AlMoO3 in P63/mmc by r2SCAN+U → net moment per magnetic atom from an unconstrained noncollinear calculation 0.00 Bohr magnetons
H₃O₁₅Ru₃S₂ in R3m by r2SCAN+rVV10 → net moment per magnetic atom from an unconstrained noncollinear calculation 0.45 Bohr magnetons
Cu₂MoO₅ (copper molybdenum oxide) in C2/m by r2SCAN+U → net moment per magnetic atom from an unconstrained noncollinear calculation 0.00 Bohr magnetons
La2Fe3O7 in P21 by r²SCAN → net moment per magnetic atom from an unconstrained noncollinear calculation 0.00 Bohr magnetons
Cs₃Fe₃Os₄O₁₆ (cesium iron osmium oxide) in P4̄3m by r2SCAN+U → net moment per magnetic atom from an unconstrained noncollinear calculation 0.43 Bohr magnetons
BiCuO3 in Fd-3m by r2SCAN+U → net moment per magnetic atom from an unconstrained noncollinear calculation 0.00 Bohr magnetons
AlGaInMnO₆ in P1 by r²SCAN → net moment per magnetic atom from an unconstrained noncollinear calculation 0.00 Bohr magnetons
LaTaTcO₆ (lanthanum tantalum technetium oxide) in P1 by r²SCAN → net moment per magnetic atom from an unconstrained noncollinear calculation 0.00 Bohr magnetons
CaCu₃O₄ (calcium copper oxide) in Pm3̄n by r2SCAN+U → net moment per magnetic atom from an unconstrained noncollinear calculation 0.00 Bohr magnetons
Hf₂MoO₆ (hafnium molybdenum oxide) in P1̄ by r2SCAN+U → net moment per magnetic atom from an unconstrained noncollinear calculation 2.00 Bohr magnetons